Fdd2 Au2O3 (010) on a P-4m2 InGaSb2 (100) [zincblende (110)] substrate / r2SCAN+rVV10 / work of separation 2.22 J/m² / shortest distance across 1.87 Å / interface dipole 1.74 eV
I-42m Ag2ZnSnS4 (001) on a Pnma LaScO3 (100) substrate / r2SCAN+rVV10 / work of separation 0.58 J/m² / shortest distance across 2.29 Å / interface dipole 0.65 eV
F-43m GaN (111)A on a F-43m BP (111)B substrate, coincidence cell 3 / r2SCAN+rVV10 / work of separation 4.56 J/m² / shortest distance across 1.73 Å / interface dipole -0.54 eV
Co (0001) bonded to rutile-structured MgF2 (110) / r2SCAN+rVV10 (remark: this method failed a lab check: a work of adhesion's change between two substrates) / work of separation 0.63 J/m² / work of adhesion (at most twice the metal's surface energy) 0.63 J/m² / contact angle 139 degrees
I4/mmm Pt2Si (100) on a R-3m CuFeO2 (01-12) substrate / r2SCAN+rVV10 (remark: this method failed a lab check: work of separation) / work of separation 1.32 J/m²
P63/mmc Zr (0001) on a Pm-3m NiAl (110) substrate / r2SCAN+rVV10 / work of separation 3.71 J/m² / shortest distance across 2.51 Å / contact potential -0.49 eV
I-4 ZnAl2Se4 (100) on a P63mc InN (10-10) substrate / r2SCAN+rVV10 / work of separation 0.77 J/m² / shortest distance across 1.87 Å / interface dipole 1.16 eV
P-1 HfZrO4 (001) [baddeleyite (001)] on an I-42d CuBS2 (101) substrate / r2SCAN+rVV10 / work of separation 1.19 J/m² / shortest distance across 1.31 Å / interface dipole -0.46 eV